First-principles data

We ran LDA on neutral antimony on the gold site (Sb_{Au}) (next to 5 Sb and 1 Sn) in tetragonal Au3SnSb2 in I4/mmm (30 atoms per supercell) and found that its electronic DOS in a window of about ±0.4 eV centered on the Fermi energy is 0.433 states/eV per atom. When AgPb2ClBr4 in C2/m is calculated with r2SCAN, the lowest zone-center optical phonon frequency (negative if imaginary) is 24.27 1/cm. When a bromine-for-tellurium substitution (Br_{Te}) in orthorhombic TiTe in Pnma (site fraction 1/16) is calculated with HSE06 (remark: doubtful: it includes the strain energy of another functional's geometry), the substitution energy is 0.5 eV. We ran BEEF-vdW on rhombohedral Pt4Ag in R-3m (remark: doubtful: it includes the strain energy of another functional's geometry) and found that its formation energy from the elements is 0.0 eV per atom.